Calculated properties

Compound & Space group & Case & Functional & Remark & Surface energy σ [J/m^2] \\
\hline
Co5AlTe2 & I4/mmm & (001) surface & r2SCAN & - & 0.07 \\
TiSi$_{2}$N$_{4}$ & R$\bar{3}$, no. 148 & (0001) face & r2SCAN & - & 2.15 \\
B$_{6}$AsP$_{5}$ & C2, no. 5 & (21$\bar{1}$) face & r2SCAN & - & 2.00 \\
Rb2CuAsSe4 & I-4 & (101) surface & r2SCAN & - & 0.24 \\
Nd2CuInS5 & Pnma & (001) surface & r2SCAN & - & 0.80 \\
Mg$_{2}$InGaI$_{6}$ & P2$_{1}$/m, no. 11 & (100) face & r2SCAN+rVV10 & - & 0.22 \\
FeGa$_{3}$ & P4$_{2}$/mnm, no. 136 & (112) face, without spin polarization & r2SCAN & - & 1.57 \\
Hf$_{3}$NiPt$_{2}$ & Pnma, no. 62 & (110) face, without spin polarization & r2SCAN & - & 2.00 \\
MgHgTe$_{2}$ & R3m, no. 160 & (10$\bar{1}$4) face & r2SCAN+rVV10 & - & 0.40 \\
V$_{2}$Re & P$\bar{3}$m1, no. 164 & (10$\bar{1}$0) face & r2SCAN & - & 3.53 \\
Rb$_{12}$K$_{12}$AgO$_{6}$Cl$_{11}$ & C2, no. 5 & (20$\bar{1}$) face & r2SCAN+rVV10 & - & 0.26 \\
AgGa$_{15}$As$_{15}$I & P3m1, no. 156 & (11$\bar{2}$0) face & r2SCAN & - & 0.47 \\
Cd$_{9}$In$_{14}$GeS$_{32}$ & C2/m, no. 12 & (001) face & r2SCAN & - & 0.43 \\
Ni2ZnSi3 & R3m & (0001) surface, no spin & r2SCAN & - & 1.46 \\
Co5Pt4 & I4/mmm & (105) surface & r2SCAN & - & 2.06 \\
Pt$_{4}$Cu$_{2}$ZnAl & P4/mmm, no. 123 & (111) face & r2SCAN & - & 1.89 \\
AuReN2 & P42/mmc & (101) surface & r2SCAN & - & 0.40 \\
Ag2CdSnSe4 & I-4 & (103) surface & r2SCAN+rVV10 & perhaps lowered by a distortion & 0.53 \\
ZrGe$_{2}$ & Cmcm, no. 63 & (021) face & r2SCAN & - & 1.11 \\
CaY$_{3}$CuAu$_{3}$Si$_{4}$ & P$\bar{6}$m2, no. 187 & (11$\bar{2}$1) face & r2SCAN & - & 1.24 \\
Pd$_{2}$CuGa & I4/mmm, no. 139 & (100) face & r2SCAN & - & 1.55 \\
La2TiN3 & Immm & (103) surface & r2SCAN & - & 0.85 \\
Tl5Ir3O14 & R-3m & (10-11) surface & r2SCAN & - & 1.15 \\
Ta$_{20}$C$_{19}$ & C2/m, no. 12 & (010) face & r2SCAN & - & 1.68 \\